Computed values

r²SCAN gives InY₂Li₃F₁₂ (I4₁/a) a density of 4.31 g/cm³, an energy above competing phases of 2 meV/atom and a cohesive energy of 5.13 eV/atom.
r2SCAN+rVV10 predicts that SnRuSi₂As₅ (P1̄) has a density of 5.42 g/cm³, an energy above competing phases of 175 meV/atom and a cohesive energy of 3.96 eV/atom.
r²SCAN predicts that MoTiN₂ (P6₃/mmc) has a density of 7.33 g/cm³, an energy above competing phases of 202 meV/atom, a cohesive energy of 6.01 eV/atom and a states at Fermi level of 0.69 per eV per atom.
r²SCAN predicts that CaTl₂O₂ (P3̄m1) (spin polarisation off) has a density of 8.16 g/cm³ and a cohesive energy of 4.09 eV/atom.
r²SCAN predicts that NbCrCo2 (Cmcm) has a density of 8.26 g/cm³, an energy above competing phases of 43 meV/atom, a cohesive energy of 4.86 eV/atom and a states at Fermi level of 0.65 per eV per atom.
r²SCAN predicts that HfTiSiO6 (P21212) has a density of 6.40 g/cm³, an energy above competing phases of 102 meV/atom and a cohesive energy of 6.95 eV/atom.
r²SCAN predicts that MgHf2Ta2C2 (P63/mmc) has a density of 11.44 g/cm³, an energy above competing phases of 122 meV/atom, a cohesive energy of 7.04 eV/atom and a states at Fermi level of 0.36 per eV per atom.
r2SCAN+rVV10 predicts that MnNb₃P₄ (P6₃/mmc) has a density of 5.95 g/cm³, an energy above competing phases of 138 meV/atom, a cohesive energy of 5.60 eV/atom and a states at Fermi level of 0.52 per eV per atom.
r2SCAN+U+rVV10 predicts that TeSO6 (P-1) has a density of 4.21 g/cm³.
r2SCAN+rVV10 predicts that Bi2AlO5 (Pmc21) has a density of 8.24 g/cm³ and a cohesive energy of 4.75 eV/atom.
r2SCAN+U predicts that FeBiSr₂O₆ (Cmc2₁) has a density of 5.45 g/cm³ and an energy above competing phases of 151 meV/atom.
r²SCAN gives MnSr₂GeO₆ (Fm3̄m) a density of 6.01 g/cm³, an energy above competing phases of 58 meV/atom and a cohesive energy of 5.27 eV/atom.
In experiments on Al2O3 (phase not stated), the cohesive energy is 730 kcal/mol, or 6.33 eV per atom. In experiments on Al2O3 (α, R-3c), the density is 3.95 g/cm³ (298 K). r²SCAN predicts that aluminium oxide (Cc) has a density of 2.69 g/cm³, an energy above competing phases of 151 meV/atom and a cohesive energy of 6.30 eV/atom.
r²SCAN predicts that Ti2TaVN6 (Cmcm) has a density of 6.09 g/cm³, an energy above competing phases of 250 meV/atom, a cohesive energy of 6.23 eV/atom and a states at Fermi level of 0.03 per eV per atom.
r²SCAN gives Na2Mg3Pb2 (Ibam) a density of 4.83 g/cm³, a cohesive energy of 2.03 eV/atom and a states at Fermi level of 0.191 per eV per atom.
r2SCAN+rVV10 predicts that SnMnBi₂S₆ (C2/m) has a density of 5.93 g/cm³, an energy above competing phases of 17 meV/atom and a cohesive energy of 3.64 eV/atom.